Calculated properties

AgGaSe2O8 in C2/m, monoclinic, under biaxial strain of -2% in the (001) plane
functional: r2SCAN+D3(BJ)-ATM
strain energy Es: 4.987 meV/atom
mean biaxial stress (tension positive): -3.124 GPa

rock-salt InN, -1% uniaxial deformation along [111]
functional: HISS
theoretical energy gap: 2.1 eV
lab value: unstrained InN (P63mc): band gap 0.7 eV (300 K, direct)

RuRh3 in Cmmm, orthorhombic
functional: vdW-DF2
volume: 15 Å3/atom

Al4PAs3 in I-42m, tetragonal
functional: DFT (LDA)
K0: 79 GPa

CaMg2La in Fm-3m, cubic
functional: DFT-r2SCAN
volume: 31 Å3/atom

MgRuIrSn in F-43m, cubic
functional: DFT-r2SCAN
enthalpy of formation: -0.3 eV/atom

K3InBr4 in I4/mmm
functional: DFT (LDA)
Debye temperature derived from elastic moduli: 165.3 K

Ru5TiSi4 in P4/mmm
functional: HISS
near-Fermi-level density of states (DOS, window half-width ≈ 0.2 eV): 0.093 states/eV per atom